With DFT-PBEsol, we obtain for an In substitutional on Ti (site 1 of 2) in La2Ti2SiO9 (space group C2/m, monoclinic) (1 in 4) a maximum spin magnetic moment on a single atom of 0.104 μ_B.